osmium monosilicide (space group No. 221), (211)-oriented surface | LDA | E_surf: 2.52 J m-2
Cu₂GeO₃ (space group No. 9) | r²SCAN, for its lowest face | specific surface energy: 0.12 J m-2 | ionisation energy (IE) for this crystal face: 5.03 eV
PdAsS (space group No. 198) | r²SCAN+rVV10 | density: 6.67 g/cm3 | E_hull (compound itself excluded from the hull): -61 meV atom⁻¹ | cohesive energy Ec: 3.96 eV/atom | density of states at the Fermi energy: 0.48 per eV per atom
Y₄Ge₃ (space group No. 220) | RPBE (remark: −2.27 eV and −2.43 eV on other faces) | E_ads of OH (RPBE): -2.12 eV